DFT results

When Te incorporated on the As sublattice (TeAs) in Rb2NaAs (P6_3/mmc) (substitution level 1/8) is calculated with optB88-vdW (remark: doubtful: it includes the strain energy of another functional's geometry), the ΔE_sub is -1.15 eV. When a neutral vacant Sr site (VSr) (7-fold site) in Sr8In2P (P-1) (33 atoms/cell) is calculated with PBEsol, the DOS near E_F (about ±0.4 eV) is 0.930 states/eV per atom. We ran MS-B86bl on Sc4AgCu2Ga (R-3m) and found that its DOS near E_F (about ±0.4 eV) is 0.719 states/eV per atom. When a neutral Se vacancy (site 4 of 8) in a sheet of Zr2TaSnSe8 (36-atom cell) is calculated with PBEsol (remark: doubtful), the workfunction is 5.12 eV. We ran r2SCAN on Mo incorporated on the Mg sublattice (MoMg) in MgCN2 (magnesium cyanamide) (R-3m) (substitution level 1/13) and found that its a is 3.258 Å, its unit-cell edge length c is 14.20 Å, its average nearest-neighbor distance at the 6-coordinate dopant site is 2.215 Å and its ΔV_atom/V_atom is 0.133 %. We ran PBEsol on the (111) surface of TbB6 (Pm-3m) (7.1 Å film) and found that its workfunction is 4.68 eV. When TbB6 (Pm-3m) is measured, the work function is 3.26 eV (one of two conflicting values). When the (010) surface of Hf2Se3 (P21/m) (7.3 Å film) is calculated with HISS, the DOS near E_F (about ±0.2 eV) is 0.227 states/eV per atom. When Ca4HfPtO8 (P2/m) is calculated with r2SCAN, the V/N is 12.9 Å³/atom.